DFT results

SrAgAuGe<sub>2</sub> [I-4m2] | PBEsol | volume 20.8 Å3/atom
IrNiSi<sub>2</sub> [Pmm2] | HSE06 | volume 12.4 Å3/atom
ZrSi2 [Cmcm], +3% uniaxial strain along [100] | HSE06 | average DOS within approximately ±0.2 eV of the Fermi level 0.256 states/eV per atom | E<sub>strain</sub> 9.312 meV/atom | axial stress under uniaxial loading (tensile positive) 5.654 GPa
Ga<sub>2</sub>AlB<sub>2</sub>P<sub>5</sub> [Cm] | r2SCAN | formation energy -0.37 eV/atom
Zr<sub>2</sub>MnCo<sub>6</sub>Sn<sub>3</sub> [Immm] | PBEsol | average DOS within approximately ±0.4 eV of the Fermi level 0.553 states/eV per atom | spin polarization around the Fermi energy 3.34 % | G<sub>H</sub> 82.51 GPa | modulus of elasticity (Hill average) 214.1 GPa | maximum spin magnetic moment on a single atom 3.319 μB | isotropic Poisson ratio (VRH) 0.297
MgSnO<sub>3</sub> [P2<sub>1</sub>/m], under biaxial strain of +1.5% in the (001) plane | MACE-MPA-0+D3(BJ) (machine-learned potential) | volume 14.0 Å3/atom
Ti<sub>2</sub>Os<sub>3</sub>P<sub>2</sub> [R3m] | r2SCAN (remark: doubtful: the gap is so narrow that the bands may be inverted) | directionally averaged hole effective mass (harmonic mean) 0.268 m_e
CaPt3B [P4mm] | PBEsol | frequency of the lowest Γ-point optical mode (negative values denote imaginary frequencies) 95.63 cm-1 | phonon-limited basal-plane resistivity at 300 K 23.17 micro-ohm cm | phonon-limited resistivity along the c axis at 300 K 23.05 micro-ohm cm | electron-phonon interaction constant lambda 0.445 | electron mean free path at 300 K 7.790 nm
MgZn<sub>2</sub>WN<sub>4</sub> [I-42m] | SOGGA11 | calculated direct gap E<sub>g</sub>,dir 2.604 eV
GaAlAs<sub>2</sub> [Pmm2] | r2SCAN | formation energy -0.54 eV/atom
LiCa<sub>2</sub>AgI<sub>6</sub> [R3] | PBEsol | volume 34.4 Å3/atom
Mo<sub>3</sub>SnS<sub>7</sub>Te [P3m1], uniaxial ε_[1-100] = +1%, ε<sub>⊥</sub> = 0 | OFR2 | calculated energy gap 0.00 eV
Hf2TaVC4 [Cmmm] | r2SCAN | calculated energy gap 0.00 eV
NbPdGe [P-6m2], lattice fixed to that of HfPdGe | r2SCAN | average DOS within approximately ±0.2 eV of the Fermi level 0.722 states/eV per atom | mean carrier speed at the Fermi energy 2.905 10⁵ m/s | direction-averaged ω<sub>p</sub> 3.651 eV | unscreened plasma energy in the basal plane 3.418 eV | unscreened plasma frequency along c 4.076 eV | product of resistivity and electron mean free path, averaged over directions 13.11 10⁻¹⁶ Ω m²
LuSc<sub>2</sub>InN [P4/mmm] | r2SCAN | phonon-limited basal-plane resistivity at 300 K 22.86 micro-ohm cm | phonon-limited resistivity along the c axis at 300 K 22.76 micro-ohm cm | electron-phonon interaction constant lambda 0.187 | electron mean free path at 300 K 9.435 nm
GeSn6C [P3m1], +1.2% biaxial strain in the (0001) plane | PET-MAD-S 1.6 (machine-learned potential) | frequency of the lowest Γ-point optical mode (negative values denote imaginary frequencies) 27.38 cm-1
SnGe<sub>5</sub>P<sub>6</sub> [Cm] | rVV10 | formation energy 0.02 eV/atom
Zr4CuSnC2 [No. 187] | r2SCAN | average DOS within approximately ±0.2 eV of the Fermi level 0.644 states/eV per atom
Ta<sub>5</sub>W [Cmmm] | HSEsol | calculated energy gap 0.00 eV
KScS2 [P-3m1] | PBEsol | low-frequency dielectric constant 14.5
Nb<sub>2</sub>MoPt [Fm-3m] | PBEsol | C<sub>44</sub> 93.77 GPa | direction-averaged ω<sub>p</sub> 5.653 eV | product of resistivity and electron mean free path, averaged over directions 6.441 10⁻¹⁶ Ω m² | isotropic Poisson ratio (VRH) 0.403
TiCu<sub>4</sub>Al<sub>3</sub> [I4/mmm] | PBEsol | formation energy -0.23 eV/atom
SrP [P-6m2] | RPA@r²SCAN | formation energy -1.17 eV/atom
ReFeNi [P3m1] | PET-OMat-S (machine-learned potential) (remark: not the ground state) | frequency of the lowest Γ-point optical mode (negative values denote imaginary frequencies) 92.50 cm-1